formula & case & functional & result \\
\hline
Al substituting for Ru at the Σ3 (112)[1-10] symmetric tilt grain boundary in CsCl-type RuAl & 1.15 solute atoms per nm² & r²SCAN & shortest Al-Ru distance 2.51 Å; shortest Al-Al distance 2.64 Å; Bader charge of the Al solute 1.28 e; expansion normal to the boundary, relative to the clean one 0.01 Å \\
hcp Ru (21-31) twin grain boundary with Al solute atoms & substituted for Ru, areal solute concentration 1.07 atoms/nm² & r²SCAN & shortest Al-Ru distance 2.43 Å; Bader charge of the Al solute 2.00 e; expansion normal to the boundary, relative to the clean one -0.01 Å \\